First-principles data

Ta3Co4Ge4 (Immm) by DFT-PBEsol -> density of electronic states g(E) within roughly 0.4 eV on either side of the Fermi level 0.592 states/eV per atom
MnCu4Cd5 (P4/mmm) by MS-PBEl (remark: doubtful) -> spin polarisation near the Fermi level -11.30 %
ordered HgSn0.5Si0.5P2 (No. 40) by DFT-PBEsol -> energy relative to the ordered I-4 structure 35.45 meV per atom
Ba5Mg (No. 12) by PET-OMat-S (machine-learned potential) -> isotropic shear modulus μ (Hill approximation) 5.91 GPa, modulus of elasticity (Hill average) 14.43 GPa, Poisson's ratio (Hill) 0.221, polycrystalline P-wave velocity 2.180 km s⁻¹, speed of sound (shear waves, polycrystal) 1.305 km s⁻¹, elastic Debye temperature θD 111.9 K
stannite Cu2CdGeSe4 (I-42m), -2.4% uniaxial strain along [110] by DFT-PBEsol -> E_strained − E_unstrained 3.047 meV per atom, axial stress under uniaxial loading (tensile positive) -1.690 GPa
Cu2ZnBr2I2 (No. 1) by DFT-PBEsol -> min. optical phonon freq. at Γ (imag. as negative) 50.88 1/cm, ⟨ε∞⟩ 5.394, direction-averaged n(0) 2.322
NaCu2VTe4 (No. 111) by DFT-HSE06 -> CBM effective mass 1.33 m_e
MnCo2Ge (Fm-3m), -3% biaxial strain in the (001) plane by MS-PBEl -> V/N 11.2 Å3/atom
Rh3AgCu2Al2 (No. 47) by SevenNet-0 (machine-learned potential) -> V/N 13.8 Å3/atom
BaBi2S4 (Cmcm), on the lattice of SrBi2S4 by DFT-HSE06 -> photon energy at which the absorption coefficient reaches 10 μm⁻¹ 2.476 eV, R at 589 nm 33.46 %, 589 nm refractive index 3.741, 193 nm refractive index 1.377, extinction coefficient at 193 nm 1.615
Hf5Bi4 (No. 87), (001) in-plane biaxial strain of +0.8% by DFT-r2SCAN -> strain along the (001) plane normal -0.648 %
Ni2GeS4 (No. 227) by DFT (LDA) -> density of electronic states g(E) within roughly 0.4 eV on either side of the Fermi level 0.619 states/eV per atom, elastic stiffness c11 119.0 GPa, elastic stiffness c12 101.7 GPa, elastic stiffness c44 45.29 GPa